Computed values

With r2SCAN+rVV10, we obtain for rhombohedral PrRbSe2 (space group R-3m, no. 166) a 298 K rms displacement ⟨u_c²⟩^(1/2) of rubidium atoms of 0.117 Å, an rms displacement of Rb perpendicular to c at 298 K of 0.137 Å, a 298 K rms displacement ⟨u_c²⟩^(1/2) of praseodymium atoms of 0.107 Å, an rms displacement of Pr perpendicular to c at 298 K of 0.091 Å, a 298 K rms displacement ⟨u_c²⟩^(1/2) of selenium atoms of 0.102 Å and an rms displacement of Se perpendicular to c at 298 K of 0.101 Å. With HSE06 + spin-orbit coupling, we obtain for hexagonal SnZnSr (space group P63/mmc, no. 194) a σ/τ (undoped, 300 K) of 16 ×10¹⁸ per Ω m s, a σ/τ (undoped, 600 K) of 21 ×10¹⁸ per Ω m s and a σ/τ (undoped, 900 K) of 27 ×10¹⁸ per Ω m s.